Relaxed structures from a DFT study of the ligand transfer F* + GaCl3 → Cl* + GaFCl2, which hands Cl to a top In atom (originally bonded to 3 O and 3 F) on fluorinated bixbyite In2O3(111), with 3.4 F per nm²

They can include metastable forms and reference structures, such as a clean host or a free molecule. Learned potentials proposed many of the starting structures, and made any amorphous part.

A slab (Cl3F12GaIn48O66), relaxed in r2SCAN+rVV10 with the first 43 atoms held:
130
Lattice="14.3236 0 0 -7.1618 12.4046 0 0 0 25" pbc="T T F"
F 4.151 0.143 6.001
F 12.12 3.526 6
F 5.206 8.733 6
F -0.077 6.39 6.285
F 1.662 9.144 6.285
F -1.592 9.274 6.285
O 3.451 6.006 6.653
O -3.689 6.41 6.653
O 0.23 12.391 6.653
O 8.844 3.03 6.839
O 5.36 3.228 6.839
O 7.274 6.145 6.839
O 10.521 0.148 6.889
O 2.026 3.216 6.889
O 8.93 9.039 6.889
In -1.907 5.341 7.19
In 3.485 8.084 7.189
In -1.586 11.382 7.19
In 3.672 1.929 7.34
In 7.034 1.99 7.258
In 10.812 2.217 7.339
In 9.079 5.097 7.258
In 5.366 5.315 7.258
In 6.993 8.256 7.339
In -0.003 8.269 7.433
In 1.715 5.209 7.535
In -3.512 8.311 7.536
In 1.789 11.287 7.535
In 0.351 2.24 7.654
In -5.401 10.977 7.654
In 5.042 11.591 7.654
O 1.878 0.639 7.798
O 12.827 1.309 7.797
O 6.772 10.455 7.797
O -0.246 4.362 8.107
O 3.502 10.012 8.106
O -3.265 10.432 8.107
O 5.278 0.785 8.201
O 11.001 4.179 8.202
O 5.2 7.438 8.201
O -1.668 7.31 8.318
O 1.661 7.307 8.317
O -0.001 10.191 8.318
O 7.28 2.255 9.341
O 5.417 4.937 9.34
O 8.707 5.198 9.322
O 10.536 1.843 9.531
O 7.458 8.216 9.522
O 3.472 2.356 9.567
O 1.942 4.873 9.733
O -3.903 8.287 9.703
O 1.959 11.649 9.704
O 0.294 2.023 9.83
O -5.557 11.128 9.824
O 5.262 11.649 9.822
In 2.057 0.855 10.127
In 12.531 1.351 10.139
In 6.88 10.18 10.129
In 5.402 1.3 10.213
In 10.482 4.044 10.206
In 5.588 7.066 10.193
In -0.01 4.148 10.32
In -3.573 10.323 10.305
In 3.571 10.34 10.303
In 7.134 4.142 10.37
In 8.739 1.208 10.463
In 1.785 6.917 10.49
In 8.912 6.976 10.45
In -2.051 7.387 10.477
In 0.268 10.492 10.469
In 3.801 4.224 10.56
O -0.287 6.251 10.819
O 1.896 9.022 10.782
O -1.6 9.529 10.788
O -1.935 3.385 10.915
O 5.185 9.04 10.915
O -3.264 12.363 10.92
O 6.861 0.054 11.126
O 10.837 5.929 11.102
O 3.8 6.415 11.124
O 5.527 3.071 11.409
O 8.861 3.331 11.378
O 7.018 6.045 11.364
O 1.65 0.92 12.265
O 12.629 0.938 12.27
O 7.186 10.466 12.264
O 9.099 0.857 12.465
O 0.258 3.913 12.505
O 9.051 7.475 12.456
O -3.877 10.199 12.506
O 3.616 10.688 12.476
O 3.254 4.187 12.674
O 1.571 6.943 12.804
O -1.868 7.616 12.808
O 0.376 10.208 12.811
In -0.324 6.047 13.038
In 2.111 9.101 12.968
In -1.755 9.67 12.978
In -1.715 3.041 13.082
In 5.394 9.447 13.076
In -3.653 12.312 13.083
In 7.135 12.37 13.131
In 7.321 0.007 13.323
In 3.669 6.187 13.29
In -3.655 6.331 13.309
In 10.822 0.182 13.423
In 1.846 2.798 13.372
In 7.348 6.297 13.442
In 8.763 9.288 13.446
In 8.958 2.955 13.461
In 5.239 3.171 13.502
O -2.037 5.022 13.685
O 3.833 8.23 13.734
O 5.558 5.242 13.82
O -1.773 11.604 13.754
O 3.663 1.816 13.95
O 7.045 2.115 13.882
O 8.994 5.044 13.873
O 10.885 2.238 14
O 6.938 8.312 13.988
F -0.013 1.79 14.279
F -5.553 11.403 14.3
F 5.496 11.459 14.297
F -4.118 8.138 14.631
F 1.944 11.89 14.62
F 1.324 3.955 15.161
Cl -0.031 6.782 15.665
Cl 3.432 5.982 16.033
Ga 1.406 5.284 16.425
Cl 0.969 4.551 18.348

A slab (Cl3F12GaIn48O66), relaxed in r2SCAN+rVV10 with the first 43 atoms held:
130
Lattice="14.3236 0 0 -7.1618 12.4046 0 0 0 25" pbc="T T F"
F 4.151 0.143 6.001
F 12.12 3.526 6
F 5.206 8.733 6
F -0.077 6.39 6.285
F 1.662 9.144 6.285
F -1.592 9.274 6.285
O 3.451 6.006 6.653
O -3.689 6.41 6.653
O 0.23 12.391 6.653
O 8.844 3.03 6.839
O 5.36 3.228 6.839
O 7.274 6.145 6.839
O 10.521 0.148 6.889
O 2.026 3.216 6.889
O 8.93 9.039 6.889
In -1.907 5.341 7.19
In 3.485 8.084 7.189
In -1.586 11.382 7.19
In 3.672 1.929 7.34
In 7.034 1.99 7.258
In 10.812 2.217 7.339
In 9.079 5.097 7.258
In 5.366 5.315 7.258
In 6.993 8.256 7.339
In -0.003 8.269 7.433
In 1.715 5.209 7.535
In -3.512 8.311 7.536
In 1.789 11.287 7.535
In 0.351 2.24 7.654
In -5.401 10.977 7.654
In 5.042 11.591 7.654
O 1.878 0.639 7.798
O 12.827 1.309 7.797
O 6.772 10.455 7.797
O -0.246 4.362 8.107
O 3.502 10.012 8.106
O -3.265 10.432 8.107
O 5.278 0.785 8.201
O 11.001 4.179 8.202
O 5.2 7.438 8.201
O -1.668 7.31 8.318
O 1.661 7.307 8.317
O -0.001 10.191 8.318
O 7.332 2.223 9.34
O 5.447 4.944 9.323
O 8.716 5.19 9.329
O 3.475 2.337 9.527
O 7.442 8.208 9.524
O 10.547 1.845 9.555
O 1.935 4.872 9.701
O -3.918 8.285 9.698
O 1.974 11.652 9.726
O 0.279 2.012 9.84
O -5.554 11.14 9.82
O 5.265 11.651 9.842
In 2.063 0.866 10.146
In 6.888 10.173 10.135
In 5.434 1.28 10.21
In 12.525 1.339 10.176
In 10.486 4.04 10.212
In 5.558 7.058 10.206
In 0.003 4.139 10.299
In -3.584 10.332 10.304
In 3.573 10.338 10.317
In 7.155 4.121 10.362
In 8.894 6.974 10.45
In 8.776 1.201 10.539
In 3.821 4.211 10.457
In 1.784 6.921 10.47
In -2.066 7.396 10.462
In 0.274 10.48 10.475
O -0.297 6.246 10.779
O 1.904 9.02 10.784
O -1.614 9.535 10.77
O -1.923 3.38 10.936
O 5.177 9.038 10.922
O -3.251 12.376 10.934
O 10.839 5.925 11.105
O 3.758 6.413 11.124
O 6.915 0.059 11.153
O 5.579 3.047 11.361
O 8.877 3.317 11.408
O 6.992 6.025 11.369
O 7.205 10.456 12.242
O 1.642 0.962 12.28
O 12.571 0.952 12.382
O 9.027 7.484 12.44
O 0.279 3.942 12.497
O 3.317 4.07 12.459
O -3.894 10.211 12.495
O 3.608 10.657 12.526
O 9.178 0.911 12.594
O 1.483 6.973 12.821
O -1.883 7.621 12.804
O 0.343 10.177 12.773
In -0.354 6.045 12.965
In 2.096 9.09 12.98
In -1.788 9.679 12.962
In -1.639 3.068 13.071
In 5.369 9.373 13.084
In -3.68 12.338 13.1
In 7.153 12.374 13.125
In 3.492 6.046 13.321
In 10.639 6.349 13.296
In 0.136 12.393 13.333
In 1.887 2.917 13.448
In 5.186 3.164 13.442
In 7.265 6.286 13.449
In 8.741 9.293 13.422
In 8.837 2.989 13.51
In 10.817 0.09 13.592
O -2.027 5.048 13.696
O 3.784 8.122 13.738
O 6.958 2.081 13.813
O 8.952 5.077 13.839
O -1.802 11.603 13.752
O 5.452 5.232 13.858
O 3.632 1.828 14.009
O 6.926 8.296 13.995
O 10.91 2.398 14.109
F 5.627 11.291 14.24
F 0.025 1.885 14.293
F -5.552 11.413 14.299
F 2.173 4.752 14.632
F -4.124 8.147 14.61
F 1.788 11.713 14.586
Ga 10.965 2.466 15.978
Cl 11.311 0.288 16.24
Cl 8.872 2.909 16.386
Cl -1.818 3.661 16.815

A slab (Cl3F12GaIn48O66), relaxed in r2SCAN+rVV10 with the first 43 atoms held:
130
Lattice="14.3236 0 0 -7.1618 12.4046 0 0 0 25" pbc="T T F"
F 4.151 0.143 6.001
F 12.12 3.526 6
F 5.206 8.733 6
F -0.077 6.39 6.285
F 1.662 9.144 6.285
F -1.592 9.274 6.285
O 3.451 6.006 6.653
O -3.689 6.41 6.653
O 0.23 12.391 6.653
O 8.844 3.03 6.839
O 5.36 3.228 6.839
O 7.274 6.145 6.839
O 10.521 0.148 6.889
O 2.026 3.216 6.889
O 8.93 9.039 6.889
In -1.907 5.341 7.19
In 3.485 8.084 7.189
In -1.586 11.382 7.19
In 3.672 1.929 7.34
In 7.034 1.99 7.258
In 10.812 2.217 7.339
In 9.079 5.097 7.258
In 5.366 5.315 7.258
In 6.993 8.256 7.339
In -0.003 8.269 7.433
In 1.715 5.209 7.535
In -3.512 8.311 7.536
In 1.789 11.287 7.535
In 0.351 2.24 7.654
In -5.401 10.977 7.654
In 5.042 11.591 7.654
O 1.878 0.639 7.798
O 12.827 1.309 7.797
O 6.772 10.455 7.797
O -0.246 4.362 8.107
O 3.502 10.012 8.106
O -3.265 10.432 8.107
O 5.278 0.785 8.201
O 11.001 4.179 8.202
O 5.2 7.438 8.201
O -1.668 7.31 8.318
O 1.661 7.307 8.317
O -0.001 10.191 8.318
O 7.29 2.248 9.341
O 5.435 4.935 9.332
O 8.706 5.201 9.324
O 10.546 1.844 9.534
O 7.456 8.214 9.53
O 3.475 2.349 9.555
O 1.933 4.869 9.727
O -3.908 8.287 9.702
O 1.966 11.648 9.706
O 0.293 2.024 9.834
O -5.559 11.126 9.825
O 5.26 11.649 9.83
In 2.058 0.854 10.126
In 6.879 10.182 10.14
In 5.411 1.294 10.212
In 12.535 1.352 10.157
In 10.491 4.043 10.211
In 5.603 7.069 10.187
In -0.015 4.145 10.331
In -3.572 10.323 10.304
In 3.573 10.336 10.309
In 7.145 4.136 10.371
In 8.749 1.206 10.466
In 3.808 4.217 10.517
In 1.771 6.92 10.471
In 8.912 6.974 10.458
In -2.057 7.388 10.478
In 0.271 10.492 10.47
O -0.298 6.247 10.815
O 1.897 9.027 10.78
O -1.6 9.532 10.784
O -1.933 3.383 10.937
O 5.185 9.037 10.93
O -3.259 12.363 10.913
O 6.868 0.051 11.13
O 10.825 5.933 11.101
O 3.8 6.426 11.07
O 5.539 3.07 11.399
O 8.872 3.326 11.381
O 7 6.03 11.385
O 1.657 0.92 12.258
O 12.641 0.945 12.297
O 7.182 10.465 12.276
O 9.11 0.849 12.468
O 0.255 3.924 12.536
O 9.031 7.476 12.462
O -3.88 10.201 12.502
O 3.617 10.667 12.501
O 3.267 4.179 12.607
O 1.58 6.937 12.747
O -1.878 7.625 12.795
O 0.377 10.202 12.817
In -0.331 6.064 13.041
In 2.107 9.087 12.97
In -1.76 9.673 12.978
In -1.71 3.053 13.126
In 5.383 9.435 13.096
In -3.651 12.316 13.077
In 7.149 12.373 13.143
In 3.655 6.178 13.198
In 7.326 0.005 13.326
In 10.652 6.34 13.312
In 10.826 0.179 13.438
In 1.864 2.813 13.367
In 8.757 9.294 13.446
In 8.962 2.956 13.465
In 5.24 3.173 13.49
In 7.32 6.297 13.462
O -2.056 5.043 13.668
O 3.816 8.185 13.768
O -1.772 11.608 13.75
O 3.671 1.821 13.937
O 7.046 2.121 13.871
O 8.97 5.047 13.875
O 5.493 5.258 13.863
O 10.882 2.237 14.014
O 6.929 8.312 13.999
F 0.068 1.797 14.292
F -5.544 11.4 14.302
F 5.5 11.454 14.304
F -4.125 8.144 14.63
F 1.939 11.9 14.627
F 1.76 4.214 15.062
Cl 0.123 6.839 15.567
Ga 0.723 4.867 16.474
Cl -0.984 3.611 16.617
Cl 2.075 5.186 18.067

A slab (ClF11In48O66), relaxed in r2SCAN+rVV10 with the first 43 atoms held:
126
Lattice="14.3236 0 0 -7.1618 12.4046 0 0 0 25" pbc="T T F"
F 4.151 0.143 6.001
F 12.12 3.526 6
F 5.206 8.733 6
F -0.077 6.39 6.285
F 1.662 9.144 6.285
F -1.592 9.274 6.285
O 3.451 6.006 6.653
O -3.689 6.41 6.653
O 0.23 12.391 6.653
O 8.844 3.03 6.839
O 5.36 3.228 6.839
O 7.274 6.145 6.839
O 10.521 0.148 6.889
O 2.026 3.216 6.889
O 8.93 9.039 6.889
In -1.907 5.341 7.19
In 3.485 8.084 7.189
In -1.586 11.382 7.19
In 3.672 1.929 7.34
In 7.034 1.99 7.258
In 10.812 2.217 7.339
In 9.079 5.097 7.258
In 5.366 5.315 7.258
In 6.993 8.256 7.339
In -0.003 8.269 7.433
In 1.715 5.209 7.535
In -3.512 8.311 7.536
In 1.789 11.287 7.535
In 0.351 2.24 7.654
In -5.401 10.977 7.654
In 5.042 11.591 7.654
O 1.878 0.639 7.798
O 12.827 1.309 7.797
O 6.772 10.455 7.797
O -0.246 4.362 8.107
O 3.502 10.012 8.106
O -3.265 10.432 8.107
O 5.278 0.785 8.201
O 11.001 4.179 8.202
O 5.2 7.438 8.201
O -1.668 7.31 8.318
O 1.661 7.307 8.317
O -0.001 10.191 8.318
O 7.311 2.246 9.328
O 5.448 4.947 9.328
O 8.719 5.21 9.328
O 10.557 1.844 9.538
O 3.476 2.338 9.539
O 7.446 8.218 9.533
O 1.935 4.872 9.708
O -3.912 8.29 9.706
O 1.969 11.645 9.703
O 0.291 2.02 9.836
O -5.562 11.14 9.834
O 5.261 11.651 9.835
In 6.88 10.183 10.149
In 2.054 0.869 10.168
In 5.416 1.286 10.209
In 12.54 1.349 10.163
In 10.493 4.052 10.207
In 5.564 7.067 10.208
In 0.004 4.133 10.319
In -3.582 10.333 10.311
In 3.572 10.335 10.309
In 7.16 4.135 10.365
In 8.756 1.204 10.461
In 3.825 4.216 10.462
In 1.783 6.92 10.471
In 8.898 6.983 10.461
In -2.061 7.397 10.47
In 0.271 10.489 10.469
O -0.297 6.242 10.789
O 1.891 9.024 10.784
O -1.605 9.533 10.784
O -1.929 3.395 10.935
O 5.182 9.041 10.93
O -3.269 12.377 10.938
O 6.872 0.044 11.124
O 10.842 5.933 11.124
O 3.762 6.426 11.124
O 5.601 3.043 11.376
O 8.885 3.327 11.378
O 6.997 6.034 11.376
O 1.648 0.973 12.326
O 12.67 0.962 12.319
O 7.172 10.468 12.291
O 9.119 0.839 12.459
O 0.254 3.912 12.531
O 3.34 4.089 12.463
O 9.028 7.479 12.461
O -3.883 10.211 12.508
O 3.617 10.662 12.501
O 1.489 6.971 12.82
O -1.869 7.628 12.819
O 0.376 10.209 12.822
In -0.35 6.031 12.972
In 2.108 9.087 12.969
In -1.765 9.69 12.97
In -1.741 3.08 13.099
In 5.361 9.399 13.101
In -3.661 12.348 13.105
In 7.162 12.367 13.176
In 7.331 0.006 13.32
In 3.515 6.058 13.323
In 10.645 6.351 13.32
In 10.834 0.177 13.437
In 8.749 9.29 13.444
In 1.934 2.949 13.468
In 8.951 2.959 13.459
In 5.258 3.169 13.457
In 7.284 6.284 13.458
O -2.027 5.068 13.75
O 3.79 8.134 13.748
O -1.775 11.622 13.75
O 7.059 2.11 13.877
O 8.963 5.054 13.871
O 5.474 5.238 13.872
O 3.699 1.843 13.993
O 10.871 2.253 14.001
O 6.922 8.303 14.003
F -5.535 11.366 14.328
F 5.475 11.44 14.309
F 2.228 4.796 14.649
F -4.13 8.135 14.638
F 1.958 11.908 14.636
Cl 0.036 1.883 14.955

A slab (Cl3F12GaIn48O66), relaxed in r2SCAN+rVV10 with the first 43 atoms held:
130
Lattice="14.3236 0 0 -7.1618 12.4046 0 0 0 25" pbc="T T F"
F 4.151 0.143 6.001
F 12.12 3.526 6
F 5.206 8.733 6
F -0.077 6.39 6.285
F 1.662 9.144 6.285
F -1.592 9.274 6.285
O 3.451 6.006 6.653
O -3.689 6.41 6.653
O 0.23 12.391 6.653
O 8.844 3.03 6.839
O 5.36 3.228 6.839
O 7.274 6.145 6.839
O 10.521 0.148 6.889
O 2.026 3.216 6.889
O 8.93 9.039 6.889
In -1.907 5.341 7.19
In 3.485 8.084 7.189
In -1.586 11.382 7.19
In 3.672 1.929 7.34
In 7.034 1.99 7.258
In 10.812 2.217 7.339
In 9.079 5.097 7.258
In 5.366 5.315 7.258
In 6.993 8.256 7.339
In -0.003 8.269 7.433
In 1.715 5.209 7.535
In -3.512 8.311 7.536
In 1.789 11.287 7.535
In 0.351 2.24 7.654
In -5.401 10.977 7.654
In 5.042 11.591 7.654
O 1.878 0.639 7.798
O 12.827 1.309 7.797
O 6.772 10.455 7.797
O -0.246 4.362 8.107
O 3.502 10.012 8.106
O -3.265 10.432 8.107
O 5.278 0.785 8.201
O 11.001 4.179 8.202
O 5.2 7.438 8.201
O -1.668 7.31 8.318
O 1.661 7.307 8.317
O -0.001 10.191 8.318
O 7.33 2.234 9.331
O 5.463 4.941 9.321
O 8.72 5.179 9.337
O 3.476 2.351 9.523
O 7.449 8.213 9.538
O 10.55 1.828 9.568
O 1.935 4.881 9.698
O -3.915 8.281 9.701
O 1.97 11.646 9.733
O 0.304 2.033 9.824
O -5.565 11.135 9.834
O 5.257 11.653 9.836
In 2.063 0.868 10.133
In 12.564 1.362 10.117
In 5.402 1.306 10.192
In 10.491 4.027 10.211
In 5.574 7.056 10.203
In 6.883 10.188 10.156
In 0.008 4.159 10.304
In -3.574 10.325 10.317
In 3.571 10.324 10.318
In 7.161 4.112 10.368
In 3.823 4.229 10.447
In 8.753 1.183 10.531
In 1.787 6.936 10.474
In 8.902 6.967 10.455
In -2.067 7.4 10.474
In 0.27 10.481 10.499
O -0.288 6.261 10.78
O 1.907 9.031 10.813
O -1.61 9.544 10.797
O -1.914 3.395 10.92
O 5.193 9.041 10.916
O -3.27 12.378 10.914
O 6.873 0.088 11.1
O 10.831 5.907 11.114
O 3.765 6.416 11.095
O 5.585 3.048 11.372
O 8.889 3.25 11.4
O 7 6.012 11.377
O 1.664 0.996 12.274
O 12.735 0.97 12.263
O 7.147 10.498 12.322
O 3.326 4.096 12.448
O 0.273 3.968 12.502
O 9.023 7.459 12.454
O -3.904 10.196 12.497
O 3.663 10.687 12.54
O 9.07 0.73 12.643
O -1.906 7.609 12.75
O 1.489 6.988 12.823
O 0.358 10.272 12.782
In -0.352 6.075 12.975
In 2.092 9.093 13.037
In -1.769 9.67 13.031
In -1.661 3.112 13.081
In 5.383 9.344 13.078
In -3.711 12.364 13.078
In 0.063 0.018 13.183
In 7.131 0.088 13.265
In 10.975 0.26 13.271
In 3.504 6.054 13.304
In 10.652 6.34 13.308
In 1.901 2.959 13.45
In 8.76 9.279 13.435
In 8.942 2.97 13.492
In 5.204 3.201 13.453
In 7.285 6.275 13.459
O 3.838 8.091 13.65
O -1.876 11.651 13.711
O 7.017 2.177 13.849
O -2.003 5.076 13.764
O 10.91 2.291 13.909
O 8.969 5.05 13.877
O 5.465 5.252 13.871
O 3.651 1.864 13.999
O 6.954 8.295 14.012
F 0.075 1.946 14.311
F -5.491 11.443 14.317
F 2.193 4.773 14.638
F -4.127 8.12 14.627
Cl 5.482 11.579 14.945
F 1.95 9.538 15.192
F 0.678 11.929 15.281
Cl -1.142 9.092 15.649
Ga 0.605 10.32 16.134
Cl 1.024 10.555 18.18
